First-principles data

Calculations on Ag4Hg2Sn2Se7S [Pm] with r2SCAN yield an average volume per atom of 27.7 Å³ per atom. Calculations on Mo2GaB [P63/mmc] with r2SCAN yield an average volume per atom of 13.6 Å³ per atom. Calculations on PtNi3Ge2Si2 [P4mm] with PET-OMat-S (machine-learned potential) yield an average volume per atom of 13.3 Å³ per atom. Calculations on MnCoGe [P63/mmc] with PBEsol yield an average volume per atom of 11.7 Å³ per atom.